HgZn2Se2Te in P3m1, (11-20) surface, 4.2 Å film | BLYP+D3 | computed minimum direct energy gap 2.150 eV
Ga₃AlSeTe₅(010) surface in Cm, no. 8, film 6.2 angstroms in thickness | hybrid DFT (HSE06) | computed minimum direct energy gap 1.991 eV